Simulation summary

1. MgCd2Te3 (Imm2, #44), temperature: 300, mass of: Cd, mass: 200.6: Boltzmann equation in r2SCAN, with Cd's mass set to 200.6 directionally averaged κL at 300 K from the r2SCAN phonon BTE with one element's mass altered 3.51 W/(m·K), phonon thermal conductivity κph in the highest-κ direction at 300 K, from the Boltzmann equation with r2SCAN and a modified mass for one element 3.87 W/(m·K), smallest principal component of the lattice thermal conductivity tensor at 300 K from the Boltzmann transport equation with r²SCAN and a modified mass for one element 3.12 W/(m·K), κ_lat anisotropy ratio (max/min) at 300 K from the r2SCAN phonon BTE with mass substitution on a single element 1.24, isotopically pure average lattice thermal conductivity at 300 K (r2SCAN, BTE, one element's mass changed) 3.56 W/(m·K), mean phonon Γ/ω at 300 K (r2SCAN BTE, atomic mass of one species altered) 2.01 %
2. ordered Mg0.8Zn0.2Se (R3m, #160), temperature: 300, mass of: Se, mass: 127.6: Boltzmann equation in r2SCAN+rVV10, with Se's mass set to 127.6 directionally averaged κL at 300 K from the r2SCAN phonon BTE with one element's mass altered 13.00 W/(m·K), phonon thermal conductivity κph in the highest-κ direction at 300 K, from the Boltzmann equation with r2SCAN and a modified mass for one element 13.88 W/(m·K), smallest principal component of the lattice thermal conductivity tensor at 300 K from the Boltzmann transport equation with r²SCAN and a modified mass for one element 11.25 W/(m·K), κ_lat anisotropy ratio (max/min) at 300 K from the r2SCAN phonon BTE with mass substitution on a single element 1.23, isotopically pure average lattice thermal conductivity at 300 K (r2SCAN, BTE, one element's mass changed) 13.98 W/(m·K), mean phonon Γ/ω at 300 K (r2SCAN BTE, atomic mass of one species altered) 0.74 %
3. SiSe (Cmc21, #36), temperature: 300, mass of: Se, mass: 127.6: Boltzmann equation in r2SCAN+D4, with Se's mass set to 127.6 directionally averaged κL at 300 K from the r2SCAN phonon BTE with one element's mass altered 8.65 W/(m·K), phonon thermal conductivity κph in the highest-κ direction at 300 K, from the Boltzmann equation with r2SCAN and a modified mass for one element 12.50 W/(m·K), smallest principal component of the lattice thermal conductivity tensor at 300 K from the Boltzmann transport equation with r²SCAN and a modified mass for one element 0.97 W/(m·K), κ_lat anisotropy ratio (max/min) at 300 K from the r2SCAN phonon BTE with mass substitution on a single element 12.93, isotopically pure average lattice thermal conductivity at 300 K (r2SCAN, BTE, one element's mass changed) 8.99 W/(m·K), mean phonon Γ/ω at 300 K (r2SCAN BTE, atomic mass of one species altered) 1.50 %
4. GaGeO3 (P-31m), temperature: 300, mass of: Ga, mass: 280.0: Boltzmann equation in r2SCAN, with Ga's mass set to 280 directionally averaged κL at 300 K from the r2SCAN phonon BTE with one element's mass altered 20.71 W/(m·K), phonon thermal conductivity κph in the highest-κ direction at 300 K, from the Boltzmann equation with r2SCAN and a modified mass for one element 23.09 W/(m·K), smallest principal component of the lattice thermal conductivity tensor at 300 K from the Boltzmann transport equation with r²SCAN and a modified mass for one element 15.94 W/(m·K), κ_lat anisotropy ratio (max/min) at 300 K from the r2SCAN phonon BTE with mass substitution on a single element 1.45, isotopically pure average lattice thermal conductivity at 300 K (r2SCAN, BTE, one element's mass changed) 21.22 W/(m·K), mean phonon Γ/ω at 300 K (r2SCAN BTE, atomic mass of one species altered) 1.10 %
5. chalcopyrite LiGaTe2 (I-42d), temperature: 300, mass of: Li, mass: 107.9: Boltzmann equation in r2SCAN+rVV10, with Li's mass set to 107.9 directionally averaged κL at 300 K from the r2SCAN phonon BTE with one element's mass altered 2.68 W/(m·K), phonon thermal conductivity κph in the highest-κ direction at 300 K, from the Boltzmann equation with r2SCAN and a modified mass for one element 3.03 W/(m·K), smallest principal component of the lattice thermal conductivity tensor at 300 K from the Boltzmann transport equation with r²SCAN and a modified mass for one element 2.51 W/(m·K), κ_lat anisotropy ratio (max/min) at 300 K from the r2SCAN phonon BTE with mass substitution on a single element 1.21, isotopically pure average lattice thermal conductivity at 300 K (r2SCAN, BTE, one element's mass changed) 2.74 W/(m·K), mean phonon Γ/ω at 300 K (r2SCAN BTE, atomic mass of one species altered) 1.55 %
6. BaCaMgP2 (Cmc21, #36), temperature: 300, mass of: Ba, mass: 40.1: Boltzmann equation in r2SCAN, with Ba's mass set to 40.1 directionally averaged κL at 300 K from the r2SCAN phonon BTE with one element's mass altered 3.46 W/(m·K), phonon thermal conductivity κph in the highest-κ direction at 300 K, from the Boltzmann equation with r2SCAN and a modified mass for one element 4.60 W/(m·K), smallest principal component of the lattice thermal conductivity tensor at 300 K from the Boltzmann transport equation with r²SCAN and a modified mass for one element 2.65 W/(m·K), κ_lat anisotropy ratio (max/min) at 300 K from the r2SCAN phonon BTE with mass substitution on a single element 1.74, isotopically pure average lattice thermal conductivity at 300 K (r2SCAN, BTE, one element's mass changed) 3.50 W/(m·K), mean phonon Γ/ω at 300 K (r2SCAN BTE, atomic mass of one species altered) 1.38 %
7. AgBe2GaS4 (I-42m), temperature: 300, mass of: S, mass: 79.0: Boltzmann equation in r2SCAN, with S's mass set to 79 directionally averaged κL at 300 K from the r2SCAN phonon BTE with one element's mass altered 6.79 W/(m·K), phonon thermal conductivity κph in the highest-κ direction at 300 K, from the Boltzmann equation with r2SCAN and a modified mass for one element 7.18 W/(m·K), smallest principal component of the lattice thermal conductivity tensor at 300 K from the Boltzmann transport equation with r²SCAN and a modified mass for one element 6.02 W/(m·K), κ_lat anisotropy ratio (max/min) at 300 K from the r2SCAN phonon BTE with mass substitution on a single element 1.19, isotopically pure average lattice thermal conductivity at 300 K (r2SCAN, BTE, one element's mass changed) 6.87 W/(m·K), mean phonon Γ/ω at 300 K (r2SCAN BTE, atomic mass of one species altered) 1.13 %
8. pyrochlore Lu2Sn2O7, temperature: 300, mass of: Lu, mass: 44.0: Boltzmann equation in r2SCAN, with Lu's mass set to 44 directionally averaged κL at 300 K from the r2SCAN phonon BTE with one element's mass altered 4.07 W/(m·K), phonon thermal conductivity κph in the highest-κ direction at 300 K, from the Boltzmann equation with r2SCAN and a modified mass for one element 4.07 W/(m·K), smallest principal component of the lattice thermal conductivity tensor at 300 K from the Boltzmann transport equation with r²SCAN and a modified mass for one element 4.07 W/(m·K), κ_lat anisotropy ratio (max/min) at 300 K from the r2SCAN phonon BTE with mass substitution on a single element 1.00, isotopically pure average lattice thermal conductivity at 300 K (r2SCAN, BTE, one element's mass changed) 4.08 W/(m·K), mean phonon Γ/ω at 300 K (r2SCAN BTE, atomic mass of one species altered) 5.74 %
9. Y2SiSe (I41/amd, #141), temperature: 300, grain: 20, mass of: Si, mass: 79.0: Boltzmann equation in r2SCAN, with Si's mass set to 79 (remark: without scattering by electrons; metallic, and in good metals electrons carry most of the heat; the lattice part leaves out scattering by electrons, so may be too high) directionally averaged κL at 300 K from the r2SCAN phonon BTE with one element's mass altered 23.65 W/(m·K), phonon thermal conductivity κph in the highest-κ direction at 300 K, from the Boltzmann equation with r2SCAN and a modified mass for one element 26.95 W/(m·K), smallest principal component of the lattice thermal conductivity tensor at 300 K from the Boltzmann transport equation with r²SCAN and a modified mass for one element 17.04 W/(m·K), κ_lat anisotropy ratio (max/min) at 300 K from the r2SCAN phonon BTE with mass substitution on a single element 1.58, isotopically pure average lattice thermal conductivity at 300 K (r2SCAN, BTE, one element's mass changed) 25.25 W/(m·K), κph,a (300 K, r2SCAN BTE, modified mass for one atomic species) 26.95 W/(m·K)
10. Ho2MgTiO6 (P21/c, #14), temperature: 300, mass of: Ho, mass: 24.3: Boltzmann equation in r2SCAN, with Ho's mass set to 24.3 directionally averaged κL at 300 K from the r2SCAN phonon BTE with one element's mass altered 6.86 W/(m·K), phonon thermal conductivity κph in the highest-κ direction at 300 K, from the Boltzmann equation with r2SCAN and a modified mass for one element 7.03 W/(m·K), smallest principal component of the lattice thermal conductivity tensor at 300 K from the Boltzmann transport equation with r²SCAN and a modified mass for one element 6.68 W/(m·K), κ_lat anisotropy ratio (max/min) at 300 K from the r2SCAN phonon BTE with mass substitution on a single element 1.05, isotopically pure average lattice thermal conductivity at 300 K (r2SCAN, BTE, one element's mass changed) 6.89 W/(m·K), mean phonon Γ/ω at 300 K (r2SCAN BTE, atomic mass of one species altered) 1.97 %
11. MgZnSi2Sb4 (I-4, #82), temperature: 300, mass of: Sb, mass: 31.0: Boltzmann equation in r2SCAN, with Sb's mass set to 31 directionally averaged κL at 300 K from the r2SCAN phonon BTE with one element's mass altered 10.50 W/(m·K), phonon thermal conductivity κph in the highest-κ direction at 300 K, from the Boltzmann equation with r2SCAN and a modified mass for one element 10.70 W/(m·K), smallest principal component of the lattice thermal conductivity tensor at 300 K from the Boltzmann transport equation with r²SCAN and a modified mass for one element 10.10 W/(m·K), κ_lat anisotropy ratio (max/min) at 300 K from the r2SCAN phonon BTE with mass substitution on a single element 1.06, isotopically pure average lattice thermal conductivity at 300 K (r2SCAN, BTE, one element's mass changed) 10.77 W/(m·K), mean phonon Γ/ω at 300 K (r2SCAN BTE, atomic mass of one species altered) 1.03 %
12. Ca2ZnO3 (Cmc21, #36), temperature: 300, mass of: Zn, mass: 200.0: Boltzmann equation in r2SCAN, with Zn's mass set to 200 directionally averaged κL at 300 K from the r2SCAN phonon BTE with one element's mass altered 8.23 W/(m·K), phonon thermal conductivity κph in the highest-κ direction at 300 K, from the Boltzmann equation with r2SCAN and a modified mass for one element 12.66 W/(m·K), smallest principal component of the lattice thermal conductivity tensor at 300 K from the Boltzmann transport equation with r²SCAN and a modified mass for one element 5.93 W/(m·K), κ_lat anisotropy ratio (max/min) at 300 K from the r2SCAN phonon BTE with mass substitution on a single element 2.14, isotopically pure average lattice thermal conductivity at 300 K (r2SCAN, BTE, one element's mass changed) 8.55 W/(m·K), mean phonon Γ/ω at 300 K (r2SCAN BTE, atomic mass of one species altered) 2.19 %